Calculated properties

Q: What does r2SCAN+rVV10 give for C<sub>6</sub>H<sub>7</sub>BrN<sub>2</sub>O<sub>3</sub>Pb [P2<sub>1</sub>/c]?
A: The ΔE<sub>hull</sub> is 172 meV atom⁻¹, the E<sub>coh</sub> is 4.73 eV/atom, the calculated density is 3.14 g cm⁻³ and the E<sub>form</sub> (SOC) is -0.452 eV/atom.

Q: What does DFT (r2SCAN) give for GaIrHfSc [P4mm]?
A: The 3d orbital population per Sc atom (occupied states) is 1.9, the DOS-weighted average of E − E<sub>F</sub> over occupied Sc 3d states is -2.70 eV, the 5d orbital population per Hf atom (occupied states) is 3.0, the DOS-weighted average of E − E<sub>F</sub> over occupied Hf 5d states is -3.24 eV, the 5d orbital population per Ir atom (occupied states) is 8.0 and the DOS-weighted average of E − E<sub>F</sub> over occupied Ir 5d states is -3.41 eV.